H⁻ production by DEA to gas-phase SiH2(AsH3) with SiH(AsH3) as the neutral fragment by ωB97M-V//ωB97X-D3(BJ) (remark: not checked against measurements) -> thermochemical threshold energy at 0 K 2.50 eV
molybdenum on the Co sublattice at the Σ11 (113)[1-10] symmetric tilt grain boundary in fluorite CoSi2, solute concentration per unit boundary area: 1.07 nm⁻² by RPBE (remark: not checked against measurements) -> segregation energy from the same sort of site in bulk CoSi2 (negative if bound) (most stable site) -1.94 eV
polar dissociation of an isolated BH2(CF3) molecule to BH2⁺ and CF3⁻ by electron impact by B2GP-PLYP-D3(BJ)//ωB97X-D3(BJ) (remark: not checked against measurements) -> thermochemical threshold energy at 0 K 10.86 eV
wurtzite GaN (P63mc), Fe on Ga's site next to interstitial H, charge 0, Cs symmetry, local vibrational mode: the highest of 4, mainly a stretch of N-H by PBEsol at r²SCAN's lattice -> harmonic wavenumber 3018 cm-1
surface reaction CH3CHC_ads → CH2CHC_ads + H_ads on single-crystal Mo(321) by harmonic transition-state theory on r²SCAN+rVV10//rev-vdW-DF2 (remark: the same calculation in rev-vdW-DF2 missed its lab check on barriers) -> log10 of the forward rate constant in s⁻¹ (200 °C) 11.8, log10 of the forward rate constant in s⁻¹ (300 °C) 12.0, log10 of the forward rate constant in s⁻¹ (400 °C) 12.2, log10 of the backward rate constant in s⁻¹ (300 °C, per site at unit coverages) 3.4
amorphous phase of In-Ga-Zn-O with 1:1:2 cation stoichiometry, O atom (of a hydroxyl; neighbours Zn at 1.96 Å (which has 3 O), Zn at 1.96 Å (4 O), In at 2.44 Å (6 O); H at 0.997 Å; 1.0 Å from the defect) at an O vacancy holding two H (charge +2; as one H on metal and a hydroxyl; the missing O was bonded to 1 In and 3 Zn; nearest metals Zn at 2.0 Å, Zn at 2.0 Å, In at 2.1 Å, Zn at 2.4 Å and Zn at 3.6 Å) by LAK on r²SCAN geometries (remark: such values missed their lab check; a learned potential made the glass) -> quadrupole coupling C_Q of ¹⁷O -4.22 MHz, field-gradient asymmetry η 0.13
a (001) superlattice of perovskite SrTiO3 and CaHfO3, 1 and 1 cation planes in turn, stress-free, space group Pc by r²SCAN+rVV10 (remark: not checked against measurements) -> mean bond length of Sr 2.648 Å, shortest bond of Sr 2.449 Å, effective coordination number of Sr 8.4, largest displacement of Sr from its ideal site 0.14 Å, mean bond length of Ca 2.508 Å, shortest bond of Ca 2.375 Å
TaF5 on the bare tungsten (110) surface, adsorbed as the whole molecule, 0.88 per square nanometre by vdW-DF2 (remark: at best metastable, as a reacted form is lower in r2SCAN+rVV10) -> shortest bond from adsorbate F to surface W 2.30 Å
cubic BAs (F-43m), interstitial N, charge -1 by r²SCAN -> distance from N to B (the nearest B) 1.38 Å, distance from N to As (the nearest As) 1.72 Å, distance from N to As (the 2nd nearest As) 2.32 Å, distance from N to B (the 2nd to 3rd nearest B) 2.67 Å
an interstitial O2 molecule in amorphous In-Ga-Zn oxide (In:Ga:Zn = 3:1:2), at a site beside a void where it rests at charge 0 as a triplet O2 molecule, with O bonded to no metal, and O bonded to no metal by HISS (remark: a learned potential made the glass; not checked against measurements, and a related check on crystals missed; one site in one model; includes a lasting rearrangement of the glass) -> transition level below conduction band (0/-2) 0.73 eV, transition level below conduction band (-1/-2) 1.14 eV
gas-phase dissociation ZrF4(NCMe)⁻ → ZrF4⁻ + MeCN, NCMe: acetonitrile by ωB97M-V//ωB97X-D3(BJ) (remark: not checked against measurements) -> dissociation energy at 0 K 0.85 eV
zinc-blende ZnSe (F-43m), Mg on Zn's site, neutral, 1e20 defects/cm³ by HSE06 (partly with r²SCAN force constants) + T-matrix and Boltzmann transport (remark: the same calculation in r2SCAN missed its lab check) -> mean phonon-defect scattering rate from the force-constant change alone (0.5 THz) 0.0071 ns⁻¹, mean phonon-defect scattering rate from the force-constant change alone (1 THz) 0.18 ns⁻¹, mean phonon-defect scattering rate from the force-constant change alone (1.5 THz) 2.4 ns⁻¹, mean phonon-defect scattering rate from the force-constant change alone (2 THz) 11 ns⁻¹, mean phonon-defect scattering rate from the force-constant change alone (3 THz) 3.0 ns⁻¹
octafluorocyclobutane adsorbed on bare monoclinic HfO2(-111), adsorbed as the whole molecule, 0.76 per square nanometre by r²SCAN+rVV10 -> deformation energy of the surface 0.03 eV, deformation energy of the adsorbate 0.04 eV, interaction energy of the deformed adsorbate and surface -0.75 eV, nonlocal dispersion term of the adsorption energy -0.39 eV
tetragonal germanium oxide, isotropic average by r²SCAN + Boltzmann transport (3- and 4-phonon scattering) (remark: not checked against measurements) -> lattice thermal conductivity at 300 K (isotopically pure) 56.9 W/(m K)
Sr-Ge co-doped wurtzite GaN with 8.33% Sr and 8.33% Ge on the cation sites, zero pressure, one Ga40Sr4Ge4N48 SQS by r²SCAN+rVV10 (remark: not checked against measurements) -> static permittivity perpendicular to c (at fixed strain) 10.44, static permittivity along c (at fixed strain) 11.87
gas-phase dissociative ionization e⁻ + InMe2(OH) → InMe(OH)⁺ + CH3 + 2 e⁻ by B2GP-PLYP-D3(BJ)//ωB97X-D3(BJ) (remark: not checked against measurements) -> thermochemical threshold energy at 0 K 9.21 eV
amorphous Si3N4 with 4.3 NH2 and 4.3 NH per nm², surface Si atom (bonded to 3 N, and to N of the adsorbate; 1.3 Å below the adsorbate-free surface's top heavy atom) beside intact adsorbed Mo(NMe2)4, coverage 0.86 per nm² by r²SCAN+rVV10 (remark: one small patch, and a learned potential made the glass; the surface is metastable, as it has a lower form; partly dissociated, with a bond stretched by over 18%; a bond of the surface opens) -> shortest bond length Si-N 1.71 Å, longest bond length Si-N 1.75 Å, bond length Si-N (to the adsorbate) 1.82 Å
unsupported w-AlN(0001) film (P6_3mc, 4 cation layers), 2×2 lateral supercell (A = 33 Å²), F⁻ anions added on the positive polar face and H⁺ cations on the negative one, 3 per face by r²SCAN+rVV10 (remark: not checked against measurements) -> effective coordination number in cation layer 1 (counted from the polarization's positive face) 3.8, effective coordination number in cation layer 2 (counted from the polarization's positive face) 4.0, effective coordination number in cation layer 3 (counted from the polarization's positive face) 4.0, effective coordination number in cation layer 4 (counted from the polarization's positive face) 3.9
gaseous GaH2(NEt2), name: (diethylamido)dihydridogallium by PBE0-D3(BJ)//ωB97X-D3(BJ) (remark: not checked against measurements; the ion is at best metastable) -> adiabatic electron affinity 0.03 eV, anion vertical detachment energy 0.79 eV
gas-phase reaction GaMe3(C2H4) → GaMe3 + C2H4 by CCSD(T)//PBE0-D3(BJ) (remark: a ligand is only loosely held) -> bond dissociation enthalpy at 298 K 22.5 kJ/mol
a-In-Ga-O (cation ratio In:Ga = 1:1), O atom (bonded to 1 In and 3 Ga at 1.90 to 2.16 Å), no defects, quench #3 by HSE06 on r²SCAN geometries (remark: such values missed their lab check; a learned potential made the glass) -> quadrupole coupling C_Q of ¹⁷O 2.11 MHz
interstitial hydrogen in amorphous InGaZnO4 quenched at 270 K/ps, mean value over the sites by HISS (remark: a learned potential made the glass; not checked against measurements) -> transition level below conduction band (+1/-1, counting only the hydride at -1) -0.45 eV
amorphous phase of In-Ga-Zn-O with 10:1:1 cation stoichiometry, Ga atom (bonded to 4 O; 3.61 Å from the defect) at an O vacancy holding one H (charge -1; as H on metal; the missing O was bonded to 3 In; nearest metals In at 2.1 Å, In at 2.1 Å, In at 3.1 Å, In at 3.6 Å and Ga at 3.7 Å) by LAK on r²SCAN geometries (remark: such values missed their lab check; a learned potential made the glass; it may ionize in a larger cell; metals trap two of the electrons, and in HSE06 such forms are almost never as stable as charge +1; includes a lasting rearrangement of the glass) -> quadrupole coupling C_Q of ⁷¹Ga -16.2 MHz
gaseous ScHCl2 by PBE0-D3(BJ) -> Sc-H distance (centre to ligand) 1.794 Å, Sc-Cl distance (centre to ligand) 2.278 Å, intrinsic atomic orbital charge on the central Sc 1.31 e, Bader charge on the central Sc 1.97 e
P adatom on free-standing monolayer phosphorene by HSE06 (remark: such sites, shapes and spins missed their lab check) -> net spin moment (charge +1) 0.0 μB, net spin moment (charge 0) 1 μB, net spin moment (charge -1) 0.0 μB
scission of surface-bound SiH(CH3)2 into surface-bound SiHCH3 and CH3 on Ni(111) by optB88-vdW//rev-vdW-DF2 (remark: the same calculation in rev-vdW-DF2 missed its lab check) -> activation barrier from the adsorbed reactant 0.65 eV
gaseous Se(SiH3)Cl, name: chloro(silyl)selenium by ωB97M-V//ωB97X-D3(BJ) -> Se 4p share of the orbital emptied by vertical ionization 77 %, Cl 3p share of the orbital emptied by vertical ionization 17 %, H 1s share of the orbital emptied by vertical ionization 5 %, root-mean-square radius of the orbital emptied by vertical ionization 1.7 Å
SiO2 on Si0.75Ge0.25(001) strained to Si, model's only Si atom bonded to three O and one Si in the Si0.75Ge0.25 in a stack by PBEsol on HSE06 geometries (remark: atoms' shifts narrowly missed their lab check; one small model of the interface; the alloy is an ordered stand-in; the frozen core made Si's shifts 12% too large in test molecules) -> initial-state Si 2p binding-energy shift (relative to the mean line inside the Si0.75Ge0.25) 0.80 eV
Ge–O bond breaking by H3PO4(aq) in the oxide of SiGe modeled as a Ge(OH)3-OSiH3 cluster, 3 additional explicit H₂O, etchant at 1 mol L⁻¹, associative reaction path by LC-ωPBE-D3(BJ)/SMD//B3LYP-D4 (remark: this method missed its lab check; in ωB97M-V/SMD it lies below a neighboring minimum, so is no barrier from that side) -> Gibbs energy of the third transition state relative to the separated reactants (Ge-O breaks, 25 °C) 39.2 kJ/mol
reaction Ir(Me-amd)* → Ir(CH3NC(CH3)NCH2)* + H* on Ir(111), Me-amd: N,N'-dimethylacetamidinate by harmonic transition-state theory on optB88-vdW//rev-vdW-DF2 (remark: the same calculation in rev-vdW-DF2 missed its lab check on barriers) -> log10 of the forward rate constant in s⁻¹ (200 °C) 2.7, log10 of the forward rate constant in s⁻¹ (300 °C) 4.2, log10 of the forward rate constant in s⁻¹ (400 °C) 5.3, log10 of the backward rate constant in s⁻¹ (300 °C, per site at unit coverages) 3.6
molybdenum(IV) sulfide (MoS2), recoil event initiated on the molybdenum sublattice, 2H polytype, bonded to 6 S, 150-atom cell at 0 K, at r2SCAN+rVV10's lattice, kicked about 3° off the line of one of its bonds, towards that neighbour, 3° from pointing at a bonded neighbour, 130° from the c axis, on a line that passes 0.1 Å from the S atom 2.4 Å ahead, one trajectory after a recoil of 17.2 eV by PBEsol on r²SCAN geometries (remark: not checked against measurements) -> energy stored in the relaxed damage 10.48 eV
the gas-phase dissociative electron attachment e⁻ + HO2 → OH + O⁻, parent molecule: hydroperoxyl radical by ωB97M-V//ωB97X-D3(BJ) (remark: not checked against measurements) -> thermochemical threshold energy at 0 K 1.40 eV